Simulation summary

r2SCAN run on β-gallium sesquioxide, C in an interstitial position (C_{i}), charge +4, Cs symmetry, local vibrational mode: the highest of 4 found about its light atoms, mainly a stretch of O-C (remark: its lab check passed, but had no case like this; further local modes may be missing) finished: Δω_harm (¹²C→¹³C at defect C) = -41.2 cm^-1, change in harmonic vibrational frequency on ¹⁸O labelling of one ¹⁶O lying 1.29 Å from the C of the defect = -13.6 cm^-1
transition-state theory on optB88-vdW//r2SCAN+rVV10 run on native oxide of Co metal (wurtzite CoO(0001) model, 5.7 bridging OH groups per nm²), MoOF4 adsorbed, 1.40 nm² supercell, gas pressure 10 Pa (remark: not checked against measurements; includes a rearrangement of the surface; this method nearly closes the oxide's gap) finished: common logarithm of the fraction of sites occupied by the intact molecule at equilibrium at 250 °C, disregarding reactions = 0.0
ωB97M-V/SMD//B3LYP-D4 run on aqueous cleavage of the Al-O bond of Al(OH)2(H2O)-OSi(OH)3 (a cluster model of a silicate of Al) by two HF, 3 additional explicit water molecules, 1 M preassociated etchant, incoming ligand binds to the metal first (remark: this method missed its lab check; the metal has fewer neighbors than in many solids, so may react far more easily than its film; the metal may hold too few waters; ωB97M-V's barriers on metals are below measured ones; forms with a further bridge, which can be much lower, were left out) finished: gas-phase electronic term ΔE‡_gas of the Gibbs energy of activation at 25 °C = 71.3 kJ/mol, implicit solvation term in ΔG‡ (25 °C) = -12.2 kJ/mol, ZPE correction to the activation free energy at 25 °C = -16.3 kJ/mol, thermal enthalpy contribution to the Gibbs free energy of activation at 25 °C = -2.4 kJ/mol, -TΔS term in the Gibbs free energy barrier at 25 °C = 4.0 kJ/mol
HSE06 run on single H trapped at an O vacancy in amorphous In–Ga–O with an In:Ga cation ratio of 1:2, mean over 3 sites with 2×In + 1×Ga around each (remark: a learned potential made the glass; not checked against measurements) finished: lowest single-hop barrier from metal-bound H to hydroxyl, charge state +1 = 1.42 eV
CCSD(T)//PBE0-D3(BJ) run on gas-phase reaction Fe(C6H6)(cod) → Fe(cod) + C6H6, cod: 1,5-cyclooctadiene (remark: not checked against measurements; a ground state's spin is unsure; a large T1 diagnostic) finished: BDE at 298 K = 259.8 kJ/mol
HSE06 on r2SCAN+rVV10 geometries run on layered hexagonal (held flat) Al0.67Sc0.33N with Ga on 8.33% of the cation sites, clamped to the wurtzite phase's (0001) plane at -1% biaxial strain, one quasi-random Al28Sc16Ga4N48 cell (remark: not checked against measurements) finished: energy relative to the wz film = 313.8 meV per formula unit
harmonic transition-state theory on optB88-vdW//rev-vdW-DF2 run on MoCl5* + Al* -> MoCl4* + AlCl* on Mo (321) (remark: the same calculation in rev-vdW-DF2 missed its lab check on barriers; the barrier may be far too high, as the path may not begin at the reactant's lowest pose) finished: log10 k_fwd (s⁻¹ per site, unit coverages) at 200 °C = 4.5, log10 k_fwd (s⁻¹ per site, unit coverages) at 300 °C = 5.9, log10 k_fwd (s⁻¹ per site, unit coverages) at 400 °C = 6.9, log₁₀(k_−1/s⁻¹), reverse step, per site with θ = 1 for each reacting adsorbate, T = 300 °C = -1.5
HSE06 on r2SCAN geometries run on a-InGaZnO (In:Ga:Zn = 5:1:3), In atom (neighbours O at 2.11, 2.16, 2.17, 2.21 and 2.46 Å; nearest metal Zn at 3.02 Å; 2.11 Å from the defect) at an O vacancy (charge +1; the missing O was bonded to 3 In and 1 Zn; nearest metals Zn at 1.9 Å, In at 2.1 Å, In at 2.2 Å, In at 2.8 Å and Zn at 3.0 Å) (remark: not checked against measurements; a learned potential made the glass; it may ionize in a larger cell; this method's Ga and In couplings were 30 to 70% too small in two measured radicals; the isotropic part lacks core polarization; this form is never the stable one in HSE06) finished: isotropic ¹¹⁵In HFCC = 1776 MHz, smallest-magnitude eigenvalue of the In-115 hyperfine matrix = 1733 MHz, ¹¹⁵In hyperfine coupling tensor principal component (intermediate in magnitude) = 1734 MHz, A_max(¹¹⁵In) (hyperfine principal value of largest magnitude) = 1861 MHz
PBE0-D3(BJ)/SMD//B3LYP-D4 run on the aqueous cleavage of the Si-Si bond of Si(OH)F-Si on an edge of a ten-atom cage cut from silicon and capped with H, as on a (100) face (a cluster model of silicon) by water, 3 further explicit waters, in pure water, direct path with no adduct (remark: this method missed its lab check) finished: ΔG of the reactant complex vs. separated reactants (25 °C) = 1.7 kJ/mol, Gibbs energy of the first transition state relative to the separated reactants (Si-O forms, Si-Si breaks and 2 H transfers, 25 °C) = 72.9 kJ/mol, Gibbs free energy of the intermediate (bond cleaved, new group on the central atom) relative to the separated reactants at 25 °C = 49.0 kJ/mol, free energy of the second transition state (2 hydrogen transfers) with respect to the isolated reactants at 25 °C = 47.5 kJ/mol, G(product complex) − G(separated reactants) at 25 °C = -63.8 kJ/mol
transition-state theory on HSE06-D3(BJ)//r2SCAN+rVV10 with a CCSD(T) cluster correction run on OH-terminated amorphous SiO2 (4.1 OH nm⁻²), etch step (*O)3SiF + CF2(g) → (*O)2SiF-CF2-*O (CF2 inserting into the Si-O back bond), at a site with one Si that starts bonded to F at 1.56, O at 1.61, O at 1.62 and O at 1.63 Å, whose 1.61 Å bond breaks, 1.45 nm² cell (remark: r2SCAN+rVV10 missed its lab check on barriers; one patch of a glass that a learned potential made; one site of one small amorphous model; the surface is metastable, as it has a lower form) finished: log10 of the reaction rate per free site in s⁻¹ from the gas phase at 1 Torr and 25 °C = -9.9, log10 of the reaction rate per free site in s⁻¹ from the gas phase at 1 Torr and 250 °C = -5.4, log10 of the reaction rate per free site in s⁻¹ from the gas phase at 1 Torr and 600 °C = -2.9, log10(k/s⁻¹) for barrier crossing from the adsorbed state at 25 °C = -4.6, log10(k/s⁻¹) for barrier crossing from the adsorbed state at 250 °C = 2.0, log10(k/s⁻¹) for barrier crossing from the adsorbed state at 600 °C = 5.5
r2SCAN run on Si monovacancy on C40 TaSi2(10-10) with Si termination, top atoms rearranged into the most stable geometry found in the bulk-terminated surface cell (remark: not checked against measurements; a lower form of the defect may exist; this form of the face wouldn't be stable in equilibrium) finished: Vineyard attempt frequency along [010] = 20 THz, absolute value of the imaginary vibrational frequency at the transition state, along [010] = 3.8 THz
RPBE at r2SCAN's lattice run on m-hafnium(IV) oxide, B substituting for Hf (B_{Hf}), charge -1, C1 symmetry, local vibrational mode: the 2nd highest of 3 (remark: its lab check passed, but had no case like this) finished: harmonic vibrational frequency = 1134 cm^-1
r2SCAN run on missing O atom with N added, near the boundary of amorphous SiO2 on amorphous InGaZnO4, 3.3 Å into the a-InGaZnO4 from interface 1 (remark: one site in one model; the glass itself may hold the carrier; the passivant doesn't stay bonded at the defect; includes a wider rearrangement of the stack; an unsure charge correction; its depth differs with its charge; the same calculation in HSE06 missed its lab check) finished: (+4/+1) charge transition level above the a-InGaZnO4 VBM = 1.16 eV
transition-state theory on r2SCAN+rVV10 run on amorphous WO3 with an OH density of 4.1 nm⁻², as a model of native W oxide, reaction [C2H3O2]* + HfCl4 → Cl* + [C2H3O2]HfCl3 at a full inhibitor layer of acetic acid (bound by AcOH + OH* → C2H3O2* + H2O; 3.4 per nm²), less one molecule per cell,, 1.46 nm² supercell, gas pressure 10 Pa (remark: not checked against measurements; a structure isn't fully relaxed; from a constrained structure, not a true saddle; in the adsorbed product the ligand only bridges to the surface; one patch of a glass that a learned potential made; with estimated vibrations) finished: log10(net TOF / s⁻¹) at 150 °C, without competing reactions = -2.1, log10(net TOF / s⁻¹) at 250 °C, without competing reactions = 0.8, log10(net TOF / s⁻¹) at 350 °C, without competing reactions = 1.4
RPBE run on Al2Y (space group Fd-3m), yttrium-on-aluminum-site plus aluminum monovacancy pair (remark: the same calculation in r2SCAN missed its lab check on diffusion in compounds) finished: E_f,eff (300 °C, stoichiometric composition) = 2.82 eV
ωB97M-V without VV10//ωB97X-D3(BJ) run on gaseous Fe(dmbd)(CO)2, name: dicarbonyl(2,3-dimethylbutadiene)iron (remark: not checked against measurements; a ground state's spin is unsure) finished: mean static electronic polarisability = 20.2 Å3
PBE0-D3(BJ)//ωB97X-D3(BJ) run on formation of the RuF2⁺/O⁻ ion pair in electron collisions with free RuOF2 molecules (remark: not checked against measurements) finished: reaction threshold energy from thermochemistry at 0 K = 12.86 eV
LAK on r2SCAN geometries run on amorphous In-Ga-Zn oxide (In:Ga:Zn = 2:1:3), In atom (bonded to 5 O; 2.61 Å from the defect) at an O vacancy holding one H (charge +1; as H on metal; the missing O was bonded to 1 In, 2 Ga and 1 Zn; nearest metals Ga at 1.8 Å, Zn at 2.0 Å, Ga at 2.3 Å, In at 2.6 Å and In at 3.3 Å) (remark: such values missed their lab check, which had only other elements; a learned potential made the glass) finished: C_Q (e²qQ/h) of ¹¹⁵In = 252 MHz
PBEsol ΔSCF on r2SCAN+rVV10 geometries run on β-Si3N4(0001) slab terminated by 6.0 NH2 and 6.0 NH per square nanometer of surface, Si atom (bonded to 3 Cl and Si, and to N of the surface) of intact adsorbed Si2Cl6, adsorbed at an areal density of 0.67/nm² (remark: its lab check passed, but had no case like this) finished: EB(Si 2p3/2) (adsorbate-free surface E_vac = 0, calibrated to one experimental line) = 106.43 eV, silicon 2p3/2 core-electron binding energy shift (ΔCEBE) from the same level in the substrate = 1.88 eV
HSE06 run on freestanding WSi2N4 monolayer with one inner N atom replaced by W (remark: not checked against measurements) finished: formation energy when neutral (from bcc W and N2 gas) = 8.45 eV
rev-vdW-DF2 run on reaction cod* + O* → cyclo[CH2CH2CHCHCH2CHCHCH]* + OH* on Rh(111), cod: 1,5-cyclooctadiene (remark: not checked against measurements) finished: reaction energy at infinite separation of the adsorbed species = -0.34 eV
harmonic transition-state theory on RPBE//rev-vdW-DF2 run on loss of one B atom from adsorbed BNB to the Ir(111) surface, leaving BN* and B* finished: log₁₀ of the forward rate constant kf (s⁻¹) at 200 °C = -4.5, log₁₀ of the forward rate constant kf (s⁻¹) at 300 °C = -1.5, log₁₀ of the forward rate constant kf (s⁻¹) at 400 °C = 0.7, log₁₀(k_−1/s⁻¹), reverse step, per site with θ = 1 for each reacting adsorbate, T = 300 °C = 7.6
B2GP-PLYP-D3(BJ)//ωB97X-D3(BJ) run on gas-phase ion-pair formation e⁻ + Si(vinyl)Cl2 → SiCl2⁻ + C2H3⁺ + e⁻ (remark: not checked against measurements) finished: reaction threshold energy from thermochemistry at 0 K = 9.84 eV
ωB97X-D3(BJ) run on gaseous AsH2Cl, name: chloroarsine finished: harmonic vibrational wavenumber (mode 1 of 6, in increasing order) = 423 cm^-1, harmonic vibrational wavenumber (mode 2 of 6, in increasing order) = 768 cm^-1, harmonic vibrational wavenumber (mode 3 of 6, in increasing order) = 788 cm^-1, harmonic vibrational wavenumber (mode 4 of 6, in increasing order) = 1022 cm^-1, harmonic vibrational wavenumber (mode 5 of 6, in increasing order) = 2248 cm^-1, harmonic vibrational wavenumber (mode 6 of 6, in increasing order) = 2257 cm^-1